Simulation summary

La3NiSn7 (Amm2); r2SCAN; reflectance (450 nm) 57 %; reflectance (550 nm) 56 %; reflectance (633 nm) 56 %; reflectance (650 nm) 57 %
PrCu2Ge2 (I4/mmm); r2SCAN; resistivity times mean free path along worst axis 17.0 ×10⁻¹⁶ Ω m²
BaCaPuO$_6$ (P$\bar{3}$1c, No. 163); r2SCAN; hole mass (in the ab plane) 35 m_e; hole mass (along c) 3.1 m_e
AgIn$_4$SnS$_8$ (R3m, No. 160); r2SCAN; electrons per atom (filled shells, Ag 4d) 9.8; band centre from the Fermi level (filled shells, Ag 4d) -4.17 eV; electrons per atom (filled shells, In 5s) 0.9; band centre from the Fermi level (filled shells, In 5s) -7.47 eV; electrons per atom (filled shells, In 5p) 1.5; electrons per atom (filled shells, Sn 5s) 1.5
C₄H₅AgN₄S₂ (#2); r2SCAN + spin-orbit coupling; valence spin splitting 0.00 meV; valence spin splitting coefficient α 0.00 eV Å; conduction spin splitting 0.00 meV; conduction spin splitting coefficient α 0.00 eV Å
Ba$_3$HfP$_3$ (P2$_1$/c, No. 14); r2SCAN+rVV10; nearest neighbours (Hf–P) 2.48 Å; nearest neighbours (Ba–P) 3.12 Å
NiScTeO6 (P42nm); r2SCAN+U; sizes of spin moments (with spin-orbit coupling, Ni) 1.11 μB
Ca$_3$Ru (Cmcm, No. 63); r2SCAN+rVV10; volume 29.1 Å³/atom
RbNa$_3$Cu$_2$As$_2$ (Pm, No. 6); r2SCAN; energy above hull 47 meV/atom; cohesive energy 2.59 eV/atom; density 3.80 g/cm³
NbCoNi$_4$ (F$\bar{4}$3m, No. 216); r2SCAN; log moment slope with log volume 0.76; hydrostatic bulk modulus 222 GPa
Ag$_2$NiPdO$_4$ (P2/m, No. 10); r2SCAN+U; mean Bader charge (Ag) 0.54 e; mean Bader charge (Ni) 1.34 e; mean Bader charge (Pd) 1.48 e; mean Bader charge (O) -0.97 e
dolomite-type MnSn(BO$_3$)$_2$; r2SCAN+U; distance to the next valence band of its spin 0.05 eV
CsSrCu2Cl6 (P-1); r2SCAN+U+rVV10; net moment 0.10 μB/atom
Mg$_4$RhPd$_2$ (Cmmm, No. 65); r2SCAN; mean interband ε2 from 800 to 2500 nm 38
Sr$_2$Au$_4$Ge$_3$Si (P$\bar{4}$m2, No. 115); r2SCAN; plasma frequency 4.98 eV; rms Fermi velocity 7.34 ×10⁵ m/s; resistivity times mean free path 15.3 ×10⁻¹⁶ Ω m²; lowest plasma frequency 4.05 eV; highest plasma frequency 5.38 eV; resistivity times mean free path along best axis 13.1 ×10⁻¹⁶ Ω m²
Tl$_2$SrPu$_3$O$_{12}$ (C2/m, No. 12); r2SCAN; electron mass (along b) 3.7 m_e; electron mass (at 8° from a) 33 m_e
SrLaPd$_4$Si$_4$ (P4/mmm, No. 123); r2SCAN (remark: metallic, and in good metals electrons carry most of the heat); bulk over shear modulus 2.13; longitudinal sound speed 5.17 km/s; transverse sound speed 2.78 km/s; mean sound speed 3.11 km/s; Debye temperature 350 K; minimum lattice thermal conductivity 0.86 W/(m K)
Li$_4$Y$_5$Tl$_4$ (I4/m, No. 87); r2SCAN; net moment 0.10 μB/atom
CeIr$_2$B$_2$ (Fddd, No. 70); r2SCAN; net moment 0.22 μB/atom
MnV2Te4 (C2/m); r2SCAN; states at the Fermi level per eV per atom of its element (Mn 3d) 0.037; states at the Fermi level per eV per atom of its element (V 3d) 0.60; states at the Fermi level per eV per atom of its element (Te 5s) 0.008; states at the Fermi level per eV per atom of its element (Te 5p) 0.14
RhSnS$_3$ (P2$_1$/m, No. 11); r2SCAN+rVV10; states at Fermi level with spin-orbit coupling 0.37 per eV per atom
Cs$_2$Rb$_2$Sb$_2$O$_5$ (Cm, No. 8); r2SCAN+rVV10; computed band gap 3.15 eV
Sc6Ni5 (Immm); r2SCAN; states at the Fermi level per eV per atom of its element (Sc 3d) 0.61; states at the Fermi level per eV per atom of its element (Ni 3d) 0.41
Li$_{13}$Si$_4$ (Pbam, No. 55); HSE06; computed band gap 0.00 eV